Calculated properties

Compound; Space group; System; Functional; Band gap in PBEsol [eV]
YNiSi; Pnma; compare: structure; PBEsol; 0.00